* La2Te2S (space group R-3m), +3% biaxial strain in the (0001) plane: MACE-MPA-0+D3(BJ) (machine-learned potential) strain energy per atom 6.124 meV/atom, half-trace of the in-plane stress tensor (compression negative) 0.863 GPa